Computed values

[PBEsol] rhombohedral FrBe₂BO₃F₂ (space group #155), (0001) in-plane biaxial strain of -2%: energy relative to the unstrained cell = 7.871 meV/atom, mean in-plane stress, positive in tension = -4.598 GPa
[PBEsol+D3(BJ)] chalcopyrite zinc germanium arsenide, -3% [100] uniaxial strain, lateral dimensions fixed: energy relative to the unstrained cell = 7.130 meV/atom, uniaxial stress, positive in tension = -3.484 GPa
[r²SCAN+D3(BJ)] monoclinic NaLiCdO₂ (space group #12), (001) in-plane biaxial strain of +1.5%: energy relative to the unstrained cell = 2.298 meV/atom, mean in-plane stress, positive in tension = 1.920 GPa
[PBEsol] monoclinic In₄AsPSb₂ (space group #8), under +2.4% shear between [010] and [100]: energy relative to the unstrained cell = 1.001 meV/atom, shear stress = 0.440 GPa
[PET-MAD-S 1.6 (machine-learned potential)] hexagonal LaCuO₂ (space group #194), +1% biaxial strain parallel to (0001), zero out-of-plane strain: energy relative to the unstrained cell = 2.440 meV/atom, mean in-plane stress, positive in tension = 2.137 GPa
[MACE-MPA-0 (machine-learned potential)] monoclinic Cs₂ScAlTe₄ (space group #5), (001) in-plane biaxial strain of +1%: energy relative to the unstrained cell = 0.489 meV/atom, mean in-plane stress, positive in tension = 0.165 GPa
[PET-OMat-S (machine-learned potential)] tetragonal iron digermanide (space group #140), -2.4% [001] uniaxial strain, lateral dimensions fixed: energy relative to the unstrained cell = 7.341 meV/atom, uniaxial stress, positive in tension = -6.763 GPa
[PET-MAD-S 1.6+D3(BJ) (machine-learned potential)] stannite Cu₂HgSnSe₄, under +1.5% shear between [001] and [110]: energy relative to the unstrained cell = 0.458 meV/atom, shear stress = 0.412 GPa